Calculated properties

According to r²SCAN+rVV10, NpHIBr in R3m has a mean net atomic charge of Np from Bader analysis of 1.81 e, a mean net atomic charge of H from Bader analysis of -0.60 e, a mean net atomic charge of I from Bader analysis of -0.56 e and a mean net atomic charge of Br from Bader analysis of -0.65 e. At the r²SCAN level, RuRb$_3$O$_3$ in Cmcm, #63 shows a mean net atomic charge of Rb from Bader analysis of 0.82 e, a mean net atomic charge of Ru from Bader analysis of 0.98 e and a mean net atomic charge of O from Bader analysis of -1.14 e. According to r²SCAN, γ-tantalum oxynitride has a mean net atomic charge of Ta from Bader analysis of 2.85 e, a mean net atomic charge of O from Bader analysis of -1.24 e and a mean net atomic charge of N from Bader analysis of -1.61 e. According to r²SCAN, Gd$_2$NaF$_7$ in R$\bar{3}$m, #166 has a mean net atomic charge of Na from Bader analysis of 0.92 e, a mean net atomic charge of Gd from Bader analysis of 2.36 e and a mean net atomic charge of F from Bader analysis of -0.81 e. According to r²SCAN+rVV10, ScMnBa$_2$Te$_5$ in Cmc2$_1$, #36 has a mean net atomic charge of Ba from Bader analysis of 1.40 e, a mean net atomic charge of Mn from Bader analysis of 0.89 e, a mean net atomic charge of Sc from Bader analysis of 1.70 e and a mean net atomic charge of Te from Bader analysis of -1.08 e. At the r²SCAN+rVV10 level, C$_8$H$_{10}$N$_4$O$_2$ in P$\bar{1}$, #2 shows a mean net atomic charge of C from Bader analysis of 0.16 e, a mean net atomic charge of H from Bader analysis of 0.08 e, a mean net atomic charge of O from Bader analysis of -0.52 e and a mean net atomic charge of N from Bader analysis of -0.27 e. According to r²SCAN, Ir$_7$Sc$_3$P$_4$ in C2/m, #12 has a mean net atomic charge of Sc from Bader analysis of 1.67 e, a mean net atomic charge of Ir from Bader analysis of -0.61 e and a mean net atomic charge of P from Bader analysis of -0.19 e. At the r²SCAN+rVV10 level, Ag2KPSSe3 in Cm shows a mean net atomic charge of K from Bader analysis of 0.82 e, a mean net atomic charge of Ag from Bader analysis of 0.37 e, a mean net atomic charge of P from Bader analysis of 0.80 e, a mean net atomic charge of Se from Bader analysis of -0.52 e and a mean net atomic charge of S from Bader analysis of -0.79 e.